At the HSE06 ΔSCF on r2SCAN geometries level, the B_Ga-O_As complex in GaAs (gallium arsenide) (charge +1, atom: O with 1 B at 1.32 Å and 1 Ga at 1.99 Å, part of the defect) (remark: such values missed their lab check; one k-point can split like atoms by about 0.3 eV) shows a core-level O 1s binding-energy shift (relative to O on As's site at charge +1) of 0.30 eV. According to r2SCAN+rVV10, the reaction O-H* + Ga(NMe2)3 → O-Ga(NMe2)2* + HNMe2 (first ligand exchange) on hydroxylated wurtzite ZnO(0001), with 5.6 bridging OH per nm² (1.08 nm² cell) (remark: the polar slab has an unscreened field) has a Bader charge of the reacting H atom at the transition state of 0.60 e, a Bader charge of the reacting Ga atom at the transition state of 1.81 e and a Bader charge of the reacting N atom at the transition state of -1.14 e. According to r2SCAN ΔSCF on r2SCAN+rVV10 geometries, a C atom (bonded to 2 H and 2 C; one of 2 alike) of intact adsorbed tricarbonyl(1,3-cyclohexadiene)ruthenium on adsorbate-free Cu(111) (areal coverage of 1.14 per square nanometer) (remark: not checked against measurements; at best metastable, as a reacted form is lower; the hole is probably overscreened in this small cell; a charge-transfer final state, so the main line may lie higher) has a core-level C 1s binding-energy shift (relative to C bonded to 2 H and 2 C in gaseous Ru(chd)(CO)3, after adding the adsorbate-free surface's work function) of -0.44 eV and a final-state (screening) part of the C 1s shift (relative to C bonded to 2 H and 2 C in gaseous Ru(chd)(CO)3, after adding the adsorbate-free surface's work function) of -1.49 eV. At the HSE06 on r2SCAN geometries level, an O atom (neighbours Ga at 1.89 Å (which has 4 O), Zn at 1.95 Å (3 O), Zn at 2.08 Å (4 O), In at 2.20 Å (6 O); 2.5 Å from the defect) at interstitial H (charge 0; as H on metal; nearest metals Zn at 1.7 Å, Zn at 1.9 Å, In at 2.7 Å, Ga at 2.9 Å and Ga at 3.1 Å) in melt-quenched amorphous InGaZnO4 (quench rate 270 K/ps) (remark: a learned potential made the glass; the structure isn't a minimum in HSE06; this form is never the stable one in HSE06) shows an isotropic ¹⁷O hyperfine coupling of -12.5 MHz, a principal ¹⁷O hyperfine value (smallest in size) of -0.1 MHz, a principal ¹⁷O hyperfine value (middle in size) of -0.2 MHz and a principal ¹⁷O hyperfine value (largest in size) of -37.2 MHz. At the r2SCAN level, an O atom (neighbours In at 2.12 Å (which has 5 O), In at 2.20 Å (5 O), In at 2.20 Å (6 O), In at 2.22 Å (6 O); 3.11 Å from the defect) at an O vacancy (charge +1; the missing O was bonded to 4 In; nearest metals In at 2.2 Å, In at 2.3 Å, In at 2.5 Å, In at 2.7 Å and Ga at 3.3 Å) in amorphous In-Ga-Zn oxide (In:Ga:Zn = 4:1:1) (remark: not checked against measurements; a learned potential made the glass; it may ionize in a larger cell; this form is never the stable one in HSE06) shows an isotropic ¹⁷O hyperfine coupling of -76.0 MHz, a principal ¹⁷O hyperfine value (smallest in size) of -66.0 MHz, a principal ¹⁷O hyperfine value (middle in size) of -66.0 MHz and a principal ¹⁷O hyperfine value (largest in size) of -96.0 MHz. According to r2SCAN, monoclinic P21/c HfO2 with uncompensated V_O on 4.69% of the O sites (no external stress, supercell composition Hf32O61) (remark: not checked against measurements) has an energy relative to the polar Pca21 phase of -49.8 meV per formula unit. At the r2SCAN+rVV10//rev-vdW-DF2 level, a CuAl(310) slab (space group C2/m, #12) (outer planes as cut: Cu/Cu/Al/Al at depths of 0.0/0.3/0.6/0.7 Å, axes: 12.1 × 4.1 × 6.9 Å) (remark: not checked against measurements) shows a work function of 4.52 eV. According to r2SCAN, As on Hf's site in monoclinic HfO2 (space group P21/c) (net spin 1 μB at charge -4 and 0 μB at charge -5) (remark: it has rearranged away from the named sites; one charge is never the lowest (negative U); this method missed its lab check) has a transition level above valence band (-4/-5) of 3.83 eV and a transition level below conduction band (-4/-5) of 0.76 eV. At the HSE06 level, interstitial As in diamond cubic Si (space group Fd-3m) (in its lowest form at each charge) shows a lowest principal value of the elastic dipole (positive if it expands the crystal) (charge -1, Fermi level at the valence band top) of 3.0 eV, a middle principal value of the elastic dipole (positive if it expands the crystal) (charge -1, Fermi level at the valence band top) of 6.0 eV and a highest principal value of the elastic dipole (positive if it expands the crystal) (charge -1, Fermi level at the valence band top) of 24.0 eV. At the PBE0-D3(BJ)/SMD//B3LYP-D4 with no outer waters and a literature proton hydration energy level, [ScF(H2O)5]²⁺(aq) ⇌ [ScF(OH)(H2O)4]⁺(aq) + H⁺(aq) (remark: the same calculation in ωB97M-V/SMD missed its lab check; the method's mean absolute error on like measurements is 4.1 log units) shows a pKa at 25 °C of 3.4. According to HSE06 + Boltzmann transport with a constant mean free path, TaPd (space group P4/nmm, #129) (crystal structure from r2SCAN) (remark: the same calculation in r2SCAN missed its lab check; so anisotropic that a polycrystal's value can lie far from the mean) has an apparent carrier density from the size of the mean Hall coefficient at 295 K of 6.30 ×10²² cm⁻³ and a Hall mobility at 295 K per nm of mean free path of 0.763 cm²/(V s). According to scalar-relativistic CCSD(T), the phosphorus–cadmium neutral-atom pair in isolation (lowest state found, E(AB) − E(A) − E(B)) (remark: not checked against measurements; less sure, as one determinant describes the pair poorly) has an interaction energy (0.6 Å apart) of 774.3 eV. According to r2SCAN, an In atom (bonded to 5 O; 2.76 Å from the defect) at interstitial H (charge -1; as a hydroxyl; nearest metals Ga at 2.4 Å, In at 2.7 Å, In at 2.8 Å, Ga at 3.1 Å and Zn at 3.4 Å) in amorphous oxide with a metal composition of In:Ga:Zn = 1:3:2 (remark: not checked against measurements; a learned potential made the glass; metals trap two of the electrons, and in HSE06 such forms are almost never as stable as charge +1; without the cell's charged background, about 0.2 eV higher per unit of positive charge; with the core hole its sign may differ) has an initial-state In 1s binding-energy shift (relative to its element's mean in the defect-free film) of -0.20 eV and an initial-state In 1s binding-energy shift (relative to the same atom without the defect) of 0.24 eV. At the r2SCAN+rVV10 level, tetragonal (P42/nmc) ZrO2 with Ca on 9.38% of the cation sites and compensating vacancies on 4.69% of the O sites (stress-free, one quasi-random Zr29Ca3O61 cell) shows a mean Born effective charge of Ca of 2.51 e, a mean Born effective charge of Zr of 5.37 e and a mean Born effective charge of O of -2.68 e. At the LAK on r2SCAN geometries level, a Zn atom (neighbours O at 1.92, 1.97, 1.99 and 2.14 Å; nearest metal Ga at 3.00 Å; 4.4 Å from the defect) at an O vacancy (charge +1; the missing O was bonded to 4 Zn; nearest metals Zn at 1.7 Å, Zn at 1.7 Å, Zn at 2.2 Å, Zn at 3.2 Å and Zn at 3.3 Å) in a-GaZnO (Ga:Zn = 1:2) (remark: a learned potential made the glass; the structure isn't a minimum in HSE06; this form is never the stable one in HSE06) shows a net s spin on the atom (in its PAW sphere) of 0.002 electrons, a net p spin on the atom (in its PAW sphere) of 0.003 electrons and a net d spin on the atom (in its PAW sphere) of 0.002 electrons. At the PBE0-D3(BJ)//ωB97X-D3(BJ) level, IrF2(NH2)⁻ formation by electron attachment to gas-phase IrF3(NH2) with loss of a neutral fluorine atom (remark: not checked against measurements) shows a thermochemical threshold energy at 0 K of 1.72 eV.